With r2SCAN meta-GGA, we obtain for La3NiIr2Zn3 (space group #189) an asymmetry parameter of the electric field gradient at La of 0.73.
Calculations on CaRuIrC2 (space group #119) with r2SCAN meta-GGA yield an asymmetry parameter of the electric field gradient at C of 0.99.
Calculations on Ta2VPt3 (space group Pmma) with r2SCAN meta-GGA yield an asymmetry parameter of the electric field gradient at Ta of 0.15.
Calculations on La2Pd4AuAs3 (space group P-4m2) with r2SCAN meta-GGA yield an asymmetry parameter of the electric field gradient at La of 0.30, a principal EFG component V_zz at the Au site of 13.2 ×10²¹ V/m² and an asymmetry parameter of the electric field gradient at Au of 0.00.